[r2SCAN+SOC] Cd3Zr (space group Pm-3m): theoretical band gap = 0.00 eV
[PBEsol] Ag3Te6BrCl2 (space group P1), at 1.5 GPa: lattice constant a = 6.203 Å, lattice parameter b = 6.189 Å, c-axis lattice parameter = 9.300 Å, D_calc = 6.461 g cm⁻³, mean nearest-neighbour (NN) spacing = 2.729 Å, minimum first-shell coordination distance d_min of Cl = 2.807 Å
[SevenNet-0 (machine-learned potential)] Pd3GeSe5 (space group R3): stiffness matrix element C44 = 5.96 GPa, Voigt-Reuss-Hill Poisson ratio ν_VRH = 0.444, v_L (polycrystal) = 3.526 km s⁻¹, polycrystalline shear wave velocity = 1.117 km s⁻¹, Debye temperature (elastic) = 138.8 K
[PET-OMat-S (machine-learned potential)] Ni5Zn (space group Cmmm), -3% uniaxial strain along [100]: volume per atom = 11.1 Å3/atom
[optPBE-vdW] PbZn2Co3 (space group P-3m1): volume per atom = 13.7 Å3/atom
[TM] RuMnCaGe2 (space group I-4m2), spins up-up-down: near-Fermi-level density of states (DOS, window half-width ≈ 0.4 eV) = 0.601 states/eV per atom, spin polarisation in the vicinity of the Fermi level = -4.36 %, maximum site-projected spin moment = 2.806 μB, E − E(FM start) = 136.0 meV per Mn atom
[r2SCAN] Cs3K3Sb2 (space group R-3m), on the lattice of Cs3K3As2: mean nearest-neighbour (NN) spacing = 3.553 Å, avg. NN distance at the Sb site (4 neighbors) = 3.416 Å
[PBEsol] chalcopyrite TlCuTe2, +2.25% shear strain between [100] and [001]: near-Fermi-level density of states (DOS, window half-width ≈ 0.2 eV) = 0.135 states/eV per atom, E_strained − E_unstrained = 1.138 meV/atom, shear stress = 0.516 GPa
[PBEsol] Y5S7 (space group C2/m): volume per atom = 22.1 Å3/atom
[HSE06] TiHfGe2O8 (space group Imm2), +0.75% biaxial strain in the (001) plane: theoretical band gap = 3.45 eV
[HSE06@PBE] tetragonal CsAuBr3 perovskite (space group I4/mmm), -1.6% biaxial strain in the (001) plane: theoretical direct band gap = 0.893 eV; vs experiment: unstrained CsAuBr3 (I4/mmm): band gap = 1.6 eV
[PBEsol] Ba3SSe2 (space group P-3m1), +1% biaxial strain in the (11-20) plane: volume per atom = 34.5 Å3/atom